Calculated properties

Q: What does r2SCAN+rVV10 give for the reaction [C4H7O2]* + HfCl4 → Cl* + [C4H7O2]HfCl3* at a full inhibitor layer of butanoic acid (bound by nPrCOOH + OH* → C4H7O2* + H2O; 5.0 per nm²) on a-HfO2 with a surface OH coverage of 6.7 per nm² (A = 1.19 nm² per cell) (remark: an unconfirmed saddle; one patch of a glass that a learned potential made)?
A: The q_B(reacting O, TS) from Bader charge analysis is -1.28 e and the q_B(reacting Cl, TS) from Bader charge analysis is -0.59 e.

Task: estimate the transition-state theory on optB88-vdW//r2SCAN+rVV10 result for the reaction [C2H5S]* + Ru(EtCp)2 → EtCp* + [C2H5S]Ru(EtCp) (Ru(EtCp)2 = bis(ethylcyclopentadienyl)ruthenium) at a full inhibitor layer of ethanethiol (bound by EtSH → C2H5S* + ½ H2; 5.0 per nm²) on bare TiN(100) (1.78 nm² cell, gas at 10 Pa) (remark: not checked against measurements; a higher saddle may lie on the way; no saddle was found; the products lie above the transition state; with estimated vibrations).
Answer: decadic logarithm of the reaction probability per incident molecule at 250 °C -34.4

Task: estimate the r2SCAN+rVV10 result for MoCl5 adsorbed on a full inhibitor layer of (dimethylamino)dimethyl(3,3,3-trifluoropropyl)silane (bound by SiMe2(C2H4CF3)(NMe2) + H* → SiC5H10F3* + C2H7N; 2.1 per nm²), less one molecule per cell, on a-SiO2 with a surface OH coverage of 4.1 per nm² (A = 1.45 nm² per cell) (remark: not checked against measurements; one patch of a glass that a learned potential made; the slab has a lower form).
Answer: molecular E_ads, negative for exothermic adsorption -0.89 eV